Simulation summary

BaPb₂As₂ in R3̄m, no. 166 by vdW-DF3-opt2 => computed band gap of the free-standing monolayer 0.55 eV
NbMoTe₃I in C2/m, no. 12 by r2SCAN+rVV10 => computed band gap of the free-standing monolayer 0.00 eV